At the PET-OMat-S (machine-learned potential) level, orthorhombic ordered Zr1.5Ti0.5N (space group Amm2, orthorhombic) shows a formation energy of -1.3 eV per atom.